With DFT (PBEsol), we obtain for ScAg2Al (space group Fm-3m, no. 225) a bulk modulus of 107 GPa.
Calculations on Zr2HfC (space group P63/mmc, no. 194) with PET-OMat-S (machine-learned potential) yield a bulk modulus of 112 GPa.
With PET-OMAD-S (machine-learned potential), we obtain for AgCuAl (space group F-43m, no. 216) a bulk modulus of 94 GPa.
Calculations on CdMgSSe (space group P3m1, no. 156) with PET-OMAD-S (machine-learned potential) yield a bulk modulus of 53 GPa.
With DFT (PBEsol), we obtain for In2GaN3 (space group P-3m1) (+1% biaxial strain in the (0001) plane) a bulk modulus of 179 GPa.
Calculations on galena (PbS) (space group Fm-3m, no. 225) with DFT (PBEsol) yield a bulk modulus of 60 GPa. In the lab, PbS (Fm-3m) shows a bulk modulus of 52.88 GPa (galena, 298 K).
With PET-OMAD-S (machine-learned potential), we obtain for SrCd2P2 (space group C2/m, no. 12) a bulk modulus of 61 GPa.
With PET-OMAD-S (machine-learned potential), we obtain for Li2CuGe (space group F-43m, no. 216) a bulk modulus of 65 GPa.